G0W0 from r²SCAN (with r²SCAN's spin-orbit coupling added) gives MgKAs (P63/mmc) a calculated smallest direct gap from G0W0 with spin-orbit coupling of 1.87 eV and a calculated G₀W₀+SOC gap difference Eg(direct) − Eg(fundamental) of 0.00 eV.